Computed values

* Au2CdSnS4 (I-42m): SevenNet-0 (machine-learned potential) (remark: doubtful: it relaxed to a cell whose proportions differ from the given one's by over 8%) lowest optical phonon at the zone centre (negative if imaginary) -45.22 cm⁻¹
* USnS (P4/nmm): MACE-MPA-0 (machine-learned potential) lowest optical phonon at the zone centre (negative if imaginary) 57.10 cm⁻¹
* PdTiNi2Ge2 (P-6m2): PET-OMat-S (machine-learned potential) lowest optical phonon at the zone centre (negative if imaginary) -99.45 cm⁻¹
* Cr2Mn4Al3 (P-3m1): PET-OMat-S (machine-learned potential) lowest optical phonon at the zone centre (negative if imaginary) 146.9 cm⁻¹
* SnMgSSe, free-standing 2D crystal, biaxially strained in plane by +0.75%: PET-OMat-S (machine-learned potential) lowest optical phonon at the zone centre (negative if imaginary) 30.13 cm⁻¹
* NbIr2Co (Cmcm): PET-OMat-S (machine-learned potential) lowest optical phonon at the zone centre (negative if imaginary) 80.72 cm⁻¹
* Ti2CrN3 (I4/mmm): DFT (PBEsol) lowest optical phonon at the zone centre (negative if imaginary) 168.7 cm⁻¹
* Rb3CrS4 (I-43m): SevenNet-l3i5 (machine-learned potential) lowest optical phonon at the zone centre (negative if imaginary) 37.47 cm⁻¹
* Mn8N (Fm-3m): MACE-MPA-0 (machine-learned potential) lowest optical phonon at the zone centre (negative if imaginary) 67.72 cm⁻¹
* Fe7Ga3 (C2/m): DFT (PBEsol) lowest optical phonon at the zone centre (negative if imaginary) 95.21 cm⁻¹
* Co3Pd2 (P4/mmm): MACE-MPA-0 (machine-learned potential) lowest optical phonon at the zone centre (negative if imaginary) 58.68 cm⁻¹
* Ti7GaN2 (Fm-3m): DFT (PBEsol) lowest optical phonon at the zone centre (negative if imaginary) 76.67 cm⁻¹
* RbLiTiF6 (P312): vdW-DF-C09 lowest optical phonon at the zone centre (negative if imaginary) 62.16 cm⁻¹
* La4Au3Pb (Pmm2): hybrid DFT (HSE06) lowest optical phonon at the zone centre (negative if imaginary) 20.13 cm⁻¹
* HfZr4Zn (P4/mmm): PET-OMat-S (machine-learned potential) lowest optical phonon at the zone centre (negative if imaginary) 61.40 cm⁻¹
* Pb4Sn3Se7 (R3m): SevenNet-0 (machine-learned potential) lowest optical phonon at the zone centre (negative if imaginary) -32.25 cm⁻¹